Simulation summary

We ran DFT (r2SCAN) on Ta2ReOs (space group No. 225) and found that its bulk modulus is 305 GPa. We ran DFT (r2SCAN) on Heusler Co2MnSi and found that its bulk modulus is 238 GPa. When LuFe4Al8 (space group No. 139) is calculated with DFT (r2SCAN), the bulk modulus is 122 GPa. When Hf4BN2 (space group No. 74) is calculated with DFT (r2SCAN), the bulk modulus is 201 GPa.